First-principles data

Calculations on tin silicide (SnSi) (#51) (-2% (010) biaxial strain) with PBEsol yield a volume of 26.1 Å³/atom.